AlGaCu$_2$ in C2/m by DFT-HSE06 => incompressibility 98 GPa
Al$_5$P$_2$As$_3$ in I$\bar{4}$m2 by GFN1-xTB (tight binding) => incompressibility 69 GPa
TaNbAsSb in Pmm2 by DFT-PBEsol => incompressibility 161 GPa
Bi$_2$OSe$_2$ in Cmc2$_1$ by PET-OMat-S (machine-learned potential) => incompressibility 33 GPa
AuMgSrSiGe in C222$_1$ by DFT-HSE06 => incompressibility 67 GPa
CdHgSSe in R3m by DFT (LDA) => incompressibility 60 GPa
Cs$_4$Sr$_4$P$_2$BiAs in I4mm by DFT-PBEsol => incompressibility 18 GPa
ZnCeLaCa in I4/mmm by DFT-PBEsol => incompressibility 26 GPa
Hf4ZnSnC2 in P-6m2 by DFT-PBEsol => incompressibility 140 GPa
Ti3Si4C7 in R3m by BEEF-vdW => incompressibility 182 GPa
BiNa$_4$K$_2$As in Pmm2 by PET-MAD-S 1.6 (machine-learned potential) => incompressibility 14 GPa
Cd$_2$Hg$_2$Se$_3$Te in Pm by Stillinger-Weber (force field) => incompressibility 49 GPa
TiAg2In4 in P4/mmm by PET-MAD-S 1.6 (machine-learned potential) => incompressibility 72 GPa
Ga$_3$RhBa in I4mm by DFT-PBEsol => incompressibility 68 GPa
VBa$_2$SbO$_6$ in Fm$\bar{3}$m by DFT-PBEsol => incompressibility 156 GPa
W$_2$TaTiSi$_2$ in Fmm2 by MACE-MPA-0 (machine-learned potential) => incompressibility 267 GPa